{"compound": "RhIrO4", "space_group": "Pmn2_1", "system": "+0.75% uniaxial strain along [100]", "method": "DFT-PBEsol", "density of states within about 0.4 eV of the Fermi energy [states/eV per atom]": 0.510, "strain energy per atom [meV/atom]": 0.827, "tension-positive uniaxial stress [GPa]": 3.535}